Calculated properties

The initial uptake of MoOCl4 after the inhibitor aniline (100 Pa; a layer with a one-molecule gap in each cell wherever it stays) on bare TiN(100) surface versus an amorphous Al2O3 surface with 7.2 OH per nm² (p_precursor = 10 Pa) was studied in transition-state theory on rev-vdW-DF2//r2SCAN+rVV10 (no better than guessing on published processes) (remark: this method missed its lab check on sticking probabilities; first steps on ideal surfaces, not a film's selectivity; one patch of a glass that a learned potential made; the slab has a lower form; this approach missed its lab check on selectivity; uptake on TiN(100) may be too high), where its log10(rate on TiN(100) / rate on Al2O3) at 250 °C equals 0.0.